compound & space group & system & method & remark & result \\
\hline
clean GaAs(110) & - & surface Ga atom (bonded to 3 As, and to Cl and Hf of the adsorbate; 0.6 Å below the adsorbate-free surface's top heavy atom) beside intact adsorbed HfCl4, adsorbed at an areal density of 0.74/nm² & r²SCAN on r²SCAN+rVV10 geometries & - & initial-state Bader charge of Ga (no core hole) 0.76 e; Q_Bader of Ga (final state, incl. core-hole charge) 0.71 e \\
wurtzite GaN & P63mc & As on N's site next to interstitial H, charge +1 & DFT (r2SCAN) & - & net Bader charge of one gallium atom located 1.8 Å from the centre of the defect 1.33 e; net Bader charge of one nitrogen atom located 2.2 Å from the centre of the defect -1.52 e; net Bader charge of one gallium atom located 2.2 Å from the centre of the defect 1.44 e; average net Bader charge of 2 nitrogen atoms at a distance of 2.9 Å from the defect centre -1.60 e; average net Bader charge of 2 gallium atoms at a distance of 2.9 Å from the defect centre 1.62 e; average net Bader charge of 2 nitrogen atoms at a distance of 3.0 Å from the defect centre -1.59 e \\
beta-Ga2O3 & C2/m, No. 12 & C_O–H_i, defect charge -1, O site with CN = 3, host d(O–Ga) = 1.84–1.94 Å & DFT (r2SCAN) & - & net Bader charge of one gallium atom located 3.1 Å from the centre of the defect 1.99 e; net Bader charge of one oxygen atom located 3.2 Å from the centre of the defect -1.30 e; net Bader charge of one oxygen atom located 3.3 Å from the centre of the defect -1.30 e; net Bader charge of one oxygen atom located 3.4 Å from the centre of the defect -1.30 e; average net Bader charge of 2 oxygen atoms at a distance of 3.5 Å from the defect centre -1.30 e \\
clean surface of InGaZnO4 in the amorphous phase & - & surface Ga atom (bonded to 3 O, and to N of the adsorbate; 1.1 Å below the adsorbate-free surface's top heavy atom) beside reacted SiH3(NiPr2) (split into C6H16NSi (on Ga and O) and H (on Zn)), adsorbed at an areal density of 0.86/nm² & r²SCAN on r²SCAN+rVV10 geometries & one small patch, and a learned potential made the glass; other products may be lower & initial-state Bader charge of Ga (no core hole) 1.84 e; Q_Bader of Ga (final state, incl. core-hole charge) 2.18 e \\